DFT results

[DFT (r2SCAN)] C3Eu4I3LiN6 (P63/mmc), (10-10) surface, terminated by Eu over EuN4 and, on the other side, terminated by I over 2 Eu: mean surface excess energy per unit area = 0.59 J m⁻², directionally averaged mean tensile surface stress f = -0.2 N/m